compound; case; theory; remark; result
amorphous In-Ga mixed oxide with a molar In-to-Ga ratio of 3:1; O atom (bonded to 4 In at 2.09 to 2.24 Å), pristine, quenched model 2; HSE06 on r2SCAN geometries; "such values missed their lab check; a learned potential made the glass"; quadrupole coupling C_Q of ¹⁷O 3.05 MHz
amorphous Ga-Zn mixed oxide with a molar Ga-to-Zn ratio of 5:1; "O atom (bonded to 3 Ga; 2.33 Å from the defect) at interstitial H (charge +1; as a hydroxyl; nearest metals Ga at 2.5 Å, Zn at 2.6 Å, Ga at 2.8 Å, Ga at 3.4 Å and Zn at 3.5 Å)"; LAK on r2SCAN geometries; "such values missed their lab check; a learned potential made the glass; includes a lasting rearrangement of the glass"; quadrupole coupling C_Q of ¹⁷O 2.61 MHz
amorphous InGaZnO_x (In/Ga/Zn molar ratio 4/1/1); "O atom (bonded to 2 In and 2 Ga; 2.45 Å from the defect) at an O vacancy holding one H (charge -1; as H on metal; the missing O was bonded to 3 In and 1 Ga; nearest metals In at 1.6 Å, In at 1.7 Å, In at 2.5 Å, In at 3.3 Å and In at 3.4 Å)"; HSE06 on r2SCAN geometries; "such values missed their lab check; a learned potential made the glass; it may ionize in a larger cell; metals trap two of the electrons, and in HSE06 such forms are almost never as stable as charge +1"; quadrupole coupling C_Q of ¹⁷O -2.30 MHz
amorphous InGaZnO4 (cooled at 3 K/ps); "O atom (bonded to 2 In and 1 Zn; 2.87 Å from the defect) at an O vacancy holding two H (charge 0; as two H on metals; the missing O was bonded to 3 Ga; nearest metals Ga at 1.6 Å, Ga at 2.1 Å, Ga at 2.8 Å, Ga at 2.9 Å and Zn at 3.3 Å)"; r²SCAN; "such values missed their lab check; a learned potential made the glass; includes a lasting rearrangement of the glass"; "quadrupole coupling C_Q of ¹⁷O 4.59 MHz; field-gradient asymmetry η 0.89"
amorphous In-Ga-Zn oxide (In:Ga:Zn = 1:1:2); "O atom (bonded to 3 Zn; 3.03 Å from the defect) at interstitial H (charge -1; as H on metal; nearest metals Zn at 1.7 Å, Zn at 1.8 Å, Ga at 2.2 Å, Zn at 2.9 Å and Zn at 3.1 Å)"; HSE06 on r2SCAN geometries; "such values missed their lab check; a learned potential made the glass; usually not the lowest form at this charge; includes a lasting rearrangement of the glass"; quadrupole coupling C_Q of ¹⁷O 4.86 MHz
amorphous InGaZnO_x (In/Ga/Zn molar ratio 2/1/2); "O atom (bonded to 2 In and 1 Zn; 3.45 Å from the defect) at interstitial H (charge +1; as a hydroxyl; nearest metals In at 2.5 Å, Ga at 2.7 Å, In at 2.7 Å, In at 2.9 Å and Ga at 2.9 Å)"; r²SCAN; "such values missed their lab check; a learned potential made the glass"; "quadrupole coupling C_Q of ¹⁷O -4.75 MHz; field-gradient asymmetry η 0.75"
amorphous Ga-Zn oxide (Ga:Zn = 1:5); O atom (bonded to 1 Ga and 3 Zn at 1.85 to 2.09 Å), defect-free, quenched sample 1; LAK on r2SCAN geometries; "such values missed their lab check; a learned potential made the glass"; quadrupole coupling C_Q of ¹⁷O 1.34 MHz
amorphous In-Zn oxide (In:Zn = 1:3); "O atom (neighbours Zn at 1.95 Å (which has 4 O), Zn at 2.13 Å (4 O), In at 2.18 Å (5 O), In at 2.30 Å (6 O); 2.21 Å from the defect) at an O vacancy (charge +2; the missing O was bonded to 1 In and 4 Zn; nearest metals Zn at 2.0 Å, Zn at 2.0 Å, In at 2.3 Å, Zn at 2.8 Å and Zn at 2.9 Å)"; HSE06 on r2SCAN geometries; "such values missed their lab check; a learned potential made the glass"; "quadrupole coupling C_Q of ¹⁷O 2.68 MHz; field-gradient asymmetry η 0.58"
amorphous Ga2O3; "O atom (bonded to 3 Ga; 2.25 Å from the defect) at interstitial H (charge +1; as a hydroxyl; nearest metals Ga at 2.3 Å, Ga at 2.3 Å, Ga at 2.8 Å, Ga at 2.8 Å and Ga at 3.2 Å)"; HSE06 on r2SCAN geometries; "such values missed their lab check; a learned potential made the glass"; quadrupole coupling C_Q of ¹⁷O 6.65 MHz
amorphous In-Ga oxide (In:Ga = 1:2); "O atom (bonded to 3 Ga; 2.29 Å from the defect) at an O vacancy holding two H (charge +2; as one H on metal and a hydroxyl; the missing O was bonded to 4 Ga; nearest metals Ga at 1.8 Å, Ga at 2.0 Å, Ga at 2.2 Å, Ga at 2.2 Å and Ga at 3.3 Å)"; HSE06 on r2SCAN geometries; "such values missed their lab check; a learned potential made the glass"; quadrupole coupling C_Q of ¹⁷O 5.33 MHz
amorphous In-Zn oxide (In:Zn = 1:2); O atom (bonded to 2 In and 1 Zn at 1.95 to 2.13 Å), defect-free, quenched sample 1; r²SCAN; "such values missed their lab check; a learned potential made the glass"; "quadrupole coupling C_Q of ¹⁷O 3.92 MHz; field-gradient asymmetry η 0.48"
amorphous In-Ga-Zn oxide (In:Ga:Zn = 4:2:3); "O atom (bonded to 4 In; 3.71 Å from the defect) at an O vacancy (charge 0; the missing O was bonded to 1 In and 2 Ga; nearest metals Ga at 1.5 Å, In at 1.7 Å, Ga at 2.9 Å, In at 3.0 Å and Zn at 3.2 Å)"; HSE06 on r2SCAN geometries; "such values missed their lab check; a learned potential made the glass"; quadrupole coupling C_Q of ¹⁷O -2.48 MHz
amorphous Ga-Zn mixed oxide with a molar Ga-to-Zn ratio of 1:1; O atom (bonded to 2 Ga and 2 Zn at 1.92 to 2.04 Å), pristine, quenched model 2; HSE06 on r2SCAN geometries; "such values missed their lab check; a learned potential made the glass"; quadrupole coupling C_Q of ¹⁷O 2.95 MHz
amorphous InGaZnO_x (In/Ga/Zn molar ratio 2/2/1); "O atom (bonded to 2 Ga and 1 Zn; 3.83 Å from the defect) at interstitial H (charge +1; as a hydroxyl; nearest metals Ga at 2.5 Å, Zn at 2.6 Å, In at 2.8 Å, In at 2.8 Å and In at 3.0 Å)"; r²SCAN; "such values missed their lab check; a learned potential made the glass"; "quadrupole coupling C_Q of ¹⁷O 4.03 MHz; field-gradient asymmetry η 0.73"
amorphous InGaZnO_x (In/Ga/Zn molar ratio 3/1/2); O atom (bonded to 2 Ga and 1 Zn at 1.80 to 1.98 Å), pristine, quenched model 1; LAK on r2SCAN geometries; "such values missed their lab check; a learned potential made the glass"; quadrupole coupling C_Q of ¹⁷O -4.69 MHz
amorphous InGaZnO_x (In/Ga/Zn molar ratio 1/3/2); "O atom (bonded to 1 In and 2 Ga; 2.91 Å from the defect) at an O vacancy holding two H (charge +2; as one H on metal and a hydroxyl; the missing O was bonded to 2 Ga and 1 Zn; nearest metals Ga at 1.9 Å, Ga at 2.0 Å, Zn at 2.9 Å, Ga at 3.3 Å and Ga at 3.3 Å)"; r²SCAN; "such values missed their lab check; a learned potential made the glass"; "quadrupole coupling C_Q of ¹⁷O 5.64 MHz; field-gradient asymmetry η 0.35"